We ran revPBE on rhombohedral InScAlGaO6 (No. 146) and found that its calculated bandgap is 3.14 eV.